First-principles data

Q: What does r2SCAN+rVV10 give for thiogallate-type CdAl2Se4?
A: The formation energy is -0.95 eV/atom.

Q: What does r²SCAN give for hexagonal Ba2GaNbO6 (space group #194)?
A: The formation energy is -2.92 eV/atom.

Task: estimate the r2SCAN+rVV10 result for ScRuCuTe (space group F-43m).
Answer: formation energy -0.20 eV/atom

Q: What does r²SCAN give for KBa14LaSc16O40 (space group Pm)?
A: The formation energy is -3.41 eV/atom.

Q: What does r²SCAN give for monoclinic Cu2ZnSiSe2S2 (space group #5)?
A: The formation energy is -0.58 eV/atom.

Q: What does r²SCAN give for triclinic KHg4Ga5Se6S6 (space group #1)?
A: The formation energy is -0.66 eV/atom.

Task: estimate the r²SCAN result for Hf3GeO8 (space group I-42m).
Answer: formation energy -3.30 eV/atom

Task: estimate the r²SCAN result for orthorhombic Pb5Zr2Ti3O15 (space group #25).
Answer: formation energy -2.60 eV/atom

Q: What does r2SCAN+D4 give for trigonal AlGeTe (space group #164)?
A: The formation energy is -0.31 eV/atom.

Q: What does HSE06 give for SrMgPF (space group P4/nmm)?
A: The formation energy is -2.18 eV/atom.

Q: What does r2SCAN+rVV10 give for tetragonal HgZnTe2 (space group #122)?
A: The formation energy is -0.35 eV/atom.

Task: estimate the r²SCAN result for ZrMoC2 (space group P63/mmc).
Answer: formation energy -0.59 eV/atom